Computed values

Task: estimate the optB86b-vdW on r2SCAN geometries result for sodium diffusing by the vacancy mechanism in cubic rhodium aluminide in Pm-3m (substituting for Rh, as a complex with a vacant Rh site) (remark: not checked against measurements; an upper bound; activation energies built on it missed their lab check).
Answer: 3D migration barrier 3.33 eV and highest saddle-point energy for solute jumps, relative to the most stable solute–vacancy pair 1.58 eV

Task: estimate the optB86b-vdW on r2SCAN geometries result for gallium diffusing by the vacancy mechanism in cubic purple gold in Fm-3m (substituting for Al, as a complex with a vacant Al site) (remark: not checked against measurements; activation energies built on it missed their lab check).
Answer: 3D migration barrier 0.91 eV and highest saddle-point energy for solute jumps, relative to the most stable solute–vacancy pair 0.66 eV

Task: estimate the r2SCAN meta-GGA result for Ru migration by the interstitial mechanism in cubic Y2O3 in Ia-3 (path: the lowest for long-range travel, charge +1) (remark: a change of spin could lower the barrier; not checked against measurements).
Answer: migration energy barrier 2.32 eV and activation volume for migration (positive when the barrier increases with pressure) 4.6 Å^3

Task: estimate the RPBE result for diffusion of the pair of substitutional Zn and a vacancy on Ru sites along the Σ3 (112)[1-10] symmetric tilt grain boundary in CsCl-type RuAl (remark: not checked against measurements).
Answer: migration energy along [1-10] 2.28 eV

Q: What does optB86b-vdW on r2SCAN geometries give for Mg migration by the vacancy mechanism in TiSi2 in Cmcm (on Si's site, paired with a vacancy of Si, axes a < c < b) (remark: not checked against measurements; activation energies built on it missed their lab check)?
A: The migration energy along [100] is 0.62 eV, the upper bound on Em for in-plane migration in (010) is 0.66 eV, the upper bound on the barrier to 3D long-range migration, Em is 1.98 eV and the highest saddle-point energy for solute jumps, relative to the most stable solute–vacancy pair is 0.04 eV.

Q: What does RPBE on r2SCAN geometries give for tin diffusing by the vacancy mechanism in hexagonal zirconium diboride in P6/mmm (substituting for Zr, as a complex with a vacant Zr site) (remark: not checked against measurements; activation energies built on it missed their lab check)?
A: The in-plane migration barrier, (001) plane is 4.98 eV, the upper bound on the barrier to 3D long-range migration, Em is 8.21 eV and the highest saddle-point energy for solute jumps, relative to the most stable solute–vacancy pair is 0.75 eV.

Q: What does RPBE on r2SCAN geometries give for beryllium hopping between interstitial positions in cubic trimolybdenum silicide in Pm-3n (remark: not checked against measurements)?
A: The 3D migration barrier is 0.07 eV and the formation energy of the highest transition state for Be migration, referenced to bulk Be is 4.33 eV.

Q: What does HSE06 hybrid DFT give for palladium hopping between interstitial positions in rutile germanium oxide (path: the lowest for long-range travel along one line, charge +2) (remark: not checked against measurements)?
A: The migration energy barrier is 0.91 eV, the activation volume for migration (positive when the barrier increases with pressure) is 0.7 Å^3, the slope of migration energy vs. tensile biaxial strain in the (001) plane is -52 meV/% and the strain coefficient of the migration energy under uniaxial tension along [100] is -14 meV/%.

Task: estimate the PBEsol on r2SCAN geometries result for yttrium diffusing by the vacancy mechanism in hexagonal titanium diboride in P6/mmm (substituting for Ti, as a complex with a vacant Ti site) (remark: not checked against measurements; activation energies built on it missed their lab check).
Answer: in-plane migration barrier, (001) plane 5.97 eV, upper bound on the barrier to 3D long-range migration, Em 10.70 eV and highest saddle-point energy for solute jumps, relative to the most stable solute–vacancy pair 4.66 eV

Q: What does r2SCAN meta-GGA give for magnesium diffusing by the vacancy mechanism in tetragonal niobium trialuminide in I4/mmm (substituting for Al, as a complex with a vacant Al site) (remark: not checked against measurements; activation energies built on it missed their lab check)?
A: The in-plane migration barrier, (001) plane is 1.17 eV, the upper bound on the barrier to 3D long-range migration, Em is 1.55 eV and the highest saddle-point energy for solute jumps, relative to the most stable solute–vacancy pair is 0.93 eV.

Task: estimate the optB86b-vdW on r2SCAN geometries result for hafnium diffusing by the vacancy mechanism in cubic platinum dialuminide in Fm-3m (substituting for Al, as a complex with a vacant Al site) (remark: not checked against measurements; activation energies built on it missed their lab check).
Answer: 3D migration barrier 0.98 eV and highest saddle-point energy for solute jumps, relative to the most stable solute–vacancy pair 0.79 eV

Task: estimate the r2SCAN meta-GGA result for tungsten hopping between interstitial positions in trigonal diniobium nitride in P-31m (remark: not checked against measurements; a lower path may be missing).
Answer: in-plane migration barrier, (001) plane 2.26 eV and upper bound on the barrier to 3D long-range migration, Em 2.43 eV

Task: estimate the r2SCAN meta-GGA result for antimony diffusing by the vacancy mechanism in orthorhombic iridium monosilicide in Pnma (at a Si lattice site with a paired Si vacancy, cell axes ordered b < a < c) (remark: not checked against measurements; an upper bound; activation energies built on it missed their lab check).
Answer: migration energy along [010] 1.52 eV, upper bound on the barrier to 3D long-range migration, Em 3.16 eV and highest saddle-point energy for solute jumps, relative to the most stable solute–vacancy pair 1.42 eV

Q: What does RPBE on r2SCAN geometries give for potassium diffusing by the vacancy mechanism in hexagonal niobium diboride in P6/mmm (substituting for Nb, as a complex with a vacant Nb site) (remark: not checked against measurements; activation energies built on it missed their lab check)?
A: The in-plane migration barrier, (001) plane is 5.98 eV, the upper bound on the barrier to 3D long-range migration, Em is 8.39 eV and the highest saddle-point energy for solute jumps, relative to the most stable solute–vacancy pair is 3.01 eV.

Task: estimate the r2SCAN meta-GGA result for iridium diffusing by the vacancy mechanism in orthorhombic rhodium silicide in Pnma (at a Rh lattice site with a paired Rh vacancy, cell axes ordered b < a < c) (remark: not checked against measurements; activation energies built on it missed their lab check).
Answer: migration energy along [100] 3.08 eV, upper bound on Em for in-plane migration in (001) 3.34 eV, upper bound on the barrier to 3D long-range migration, Em 3.88 eV and highest saddle-point energy for solute jumps, relative to the most stable solute–vacancy pair 3.08 eV

Task: estimate the r2SCAN meta-GGA result for diffusion of the pair of substitutional Mo and a vacancy on Ni sites along the (110) twin boundary in MnP-type NiSi (remark: not checked against measurements).
Answer: migration energy along [001] 2.34 eV, migration energy along [1-10] 2.34 eV, lowest-direction migration energy relative to bulk 0.25 eV and migration barrier in the easiest direction minus the bulk's, plus the segregation energy -0.72 eV

Task: estimate the PBEsol on r2SCAN geometries result for germanium diffusing by the vacancy mechanism in cubic trinickel silicide in Pm-3m (starting from Ge_Ni + V_Ni, lowest-energy pair with Ge moved to the Si site) (remark: not checked against measurements; an upper bound; activation energies built on it missed their lab check).
Answer: 3D migration barrier 1.11 eV and highest saddle-point energy for solute jumps, relative to the most stable solute–vacancy pair 0.87 eV

Q: What does RPBE give for the Si vacancy on the Si-terminated (101) surface of C11b MoSi2 (bulk-truncated surface, most stable termination) (remark: the same calculation in r2SCAN missed its lab check on pure metals' adatoms; this ideal face wouldn't be stable in equilibrium)?
A: The migration energy along [010] is 1.00 eV and the barrier height for migration crosswise to [010] is 1.35 eV.

Q: What does HSE06 hybrid DFT give for tin hopping between interstitial positions in θ-aluminium oxide in C2/m (path: the lowest for long-range travel along one line, charge 0) (remark: not checked against measurements)?
A: The migration energy barrier is 0.49 eV.

Task: estimate the optB86b-vdW on r2SCAN geometries result for vanadium diffusing by the vacancy mechanism in hexagonal molybdenum phosphide in P-6m2 (substituting for Mo, as a complex with a vacant Mo site) (remark: not checked against measurements; activation energies built on it missed their lab check).
Answer: in-plane migration barrier, (001) plane 3.95 eV, upper bound on the barrier to 3D long-range migration, Em 5.40 eV and highest saddle-point energy for solute jumps, relative to the most stable solute–vacancy pair 3.16 eV

Q: What does r2SCAN meta-GGA give for diffusion of the pair of substitutional Mg and a vacancy on Cu sites along the Σ5 (310)[001] symmetric tilt grain boundary in θ-CuAl2 (remark: not checked against measurements; the defect's lowest form includes an antisite, and might come apart; a path might leave an antisite behind; a lower path may exist)?
A: The migration energy along [001] is 1.64 eV, the migration energy along [1-30] is 2.61 eV, the lowest-direction migration energy relative to bulk is 0.52 eV and the migration barrier in the easiest direction minus the bulk's, plus the segregation energy is 0.01 eV.

Task: estimate the PBEsol on r2SCAN geometries result for Nb migration by the vacancy mechanism in TiAl3 in I4/mmm (starting from Nb on Al's site and a vacancy of Al, whose lowest pair has Nb moved to Ti's site) (remark: not checked against measurements; activation energies built on it missed their lab check).
Answer: in-plane migration barrier, (001) plane 1.47 eV, upper bound on the barrier to 3D long-range migration, Em 1.98 eV and highest saddle-point energy for solute jumps, relative to the most stable solute–vacancy pair 1.47 eV

Q: What does RPBE on r2SCAN geometries give for Sn migration by the vacancy mechanism in TaB2 in P6/mmm (on Ta's site, paired with a vacancy of Ta) (remark: not checked against measurements; activation energies built on it missed their lab check)?
A: The in-plane migration barrier, (001) plane is 4.87 eV, the upper bound on the barrier to 3D long-range migration, Em is 7.42 eV and the highest saddle-point energy for solute jumps, relative to the most stable solute–vacancy pair is 1.05 eV.

Q: What does RPBE on r2SCAN geometries give for Ta migration by the vacancy mechanism in ScAl in Pm-3m (on Sc's site, paired with a vacancy of Sc) (remark: not checked against measurements; activation energies built on it missed their lab check)?
A: The 3D migration barrier is 1.64 eV and the highest saddle-point energy for solute jumps, relative to the most stable solute–vacancy pair is 1.64 eV.

Task: estimate the PBEsol on r2SCAN geometries result for manganese hopping between interstitial positions in tetragonal Ti2CN in I4_1/amd (ordered phase of the alloy) (remark: not checked against measurements).
Answer: migration energy along [100] 0.28 eV, 3D migration barrier 0.95 eV and formation energy of the highest transition state for Mn migration, referenced to bulk Mn 6.58 eV

Q: What does RPBE on r2SCAN geometries give for La migration by the vacancy mechanism in TaN in P-6m2 (on Ta's site, paired with a vacancy of Ta) (remark: not checked against measurements; a structure wasn't relaxed in its final electronic state; activation energies built on it missed their lab check)?
A: The in-plane migration barrier, (001) plane is 4.14 eV, the upper bound on the barrier to 3D long-range migration, Em is 4.31 eV and the highest saddle-point energy for solute jumps, relative to the most stable solute–vacancy pair is 1.17 eV.

Task: estimate the DFT (PBEsol) result for diffusion of the interstitial N in bulk NiSi2 (remark: the same calculation in r2SCAN missed its lab check).
Answer: activation energy for migration 0.35 eV

Task: estimate the r2SCAN meta-GGA result for chromium diffusing by the vacancy mechanism in hexagonal hafnium in P6_3/mmc (substituting for Hf, as a complex with a vacant Hf site) (remark: not checked against measurements).
Answer: in-plane migration barrier, (001) plane 0.85 eV, upper bound on the barrier to 3D long-range migration, Em 0.90 eV, highest saddle-point energy for solute jumps, relative to the most stable solute–vacancy pair 0.85 eV and impurity–vacancy binding energy (positive if attractive) 0.03 eV

Q: What does PBEsol on r2SCAN geometries give for Cu migration by the vacancy mechanism in Ag in Fm-3m (on Ag's site, paired with a vacancy of Ag) (remark: not checked against measurements)?
A: The 3D migration barrier is 0.71 eV, the highest saddle-point energy for solute jumps, relative to the most stable solute–vacancy pair is 0.71 eV and the impurity–vacancy binding energy (positive if attractive) is 0.01 eV.

Task: estimate the DFT (PBEsol) result for indium hopping between interstitial positions in rhombohedral perovskite lanthanum aluminum oxide (path: the lowest for long-range travel within one plane, charge +1) (remark: depends on the cell's size; not checked against measurements).
Answer: migration energy barrier 0.97 eV

Q: What does r2SCAN meta-GGA give for diffusion of the Ni self-interstitial along the coincidence interface of Pnma NiSi(010) with Ta-terminated WC-type TaN(0001) (5:19 surface unit cells, twist angle 7.4°, in-plane strain in TaN of 3.5% and -3%) (remark: this method missed its lab check; an idealized interface; the defect's lowest form includes an antisite, and might come apart; a path might leave an antisite behind)?
A: The migration energy along [100] is 1.85 eV, the migration energy along [00-1] is 1.85 eV, the lowest-direction migration energy relative to bulk is -0.21 eV and the migration barrier in the easiest direction minus the bulk's, plus the segregation energy is -1.48 eV.

Task: estimate the PBEsol on r2SCAN geometries result for germanium diffusing by the vacancy mechanism in trigonal tantalum hemicarbide in P-3m1 (substituting for Ta, as a complex with a vacant Ta site) (remark: not checked against measurements; activation energies built on it missed their lab check).
Answer: in-plane migration barrier, (001) plane 4.27 eV, upper bound on the barrier to 3D long-range migration, Em 5.65 eV and highest saddle-point energy for solute jumps, relative to the most stable solute–vacancy pair 4.27 eV